r2SCAN gives V$_3$BaO$_8$ in #12 a density of 3.824 g/cc, a mean nearest-neighbour (NN) spacing of 1.808 Å, a lattice parameter a of 8.743 Å, a b-axis lattice constant of 5.521 Å, a lattice constant c of 7.536 Å and an interaxial angle β in the conventional cell of 93.43 degrees.
r2SCAN predicts that ScAgIn2 in Pm-3m has a density of 7.467 g/cc, a mean nearest-neighbour (NN) spacing of 2.963 Å and a lattice parameter a of 6.981 Å.